According to r2SCAN, neutral antisite Al on the Sb sublattice (next to 3 Al and 1 Sc) in rhombohedral ScAlSb₂ (#160) (28-site supercell, all Δμ = 0 relative to the elemental phases) (remark: doubtful: it includes the strain energy of another functional's geometry) has a formation enthalpy of 2.84 eV.
At the PBE level, a Cl-for-S substitution in a sheet of tungsten disulfide (1 out of 24) (remark: doubtful) shows a substitution energy E_sub of 1.68 eV.